tetragonal Cd3 Mg1 Zn4 Zr4 (space group I4mm) by AM05 (remark: doubtful: it includes the strain energy of another functional's geometry) -> enthalpy of mixing ΔH_mix from the P4/nmm end members MgZrZn and CdZrZn -16.14 meV atom⁻¹